DFT results

r²SCAN+rVV10 predicts that the band of the O-H stretch of weakly hydrogen-bonded OH bonded to Si (the higher in wavenumber of 2 such; 2 modes per cell) at the reacting site before the step O-H* + Ru(EtCp)(dmpd) → O-Ru(dmpd)* + EtCpH (dmpd = 2,4-dimethylpentadienyl) on α-cristobalite SiO2(101) with 4.9 single silanols per nm² (1.6 nm² cell) has a mean bond length ⟨r⟩ of the stretching bonds of 0.964 Å, a longitudinal Cartesian force constant between the bonded atoms of 48.9 eV/Å² and a dHB(H···O) of 2.55 Å.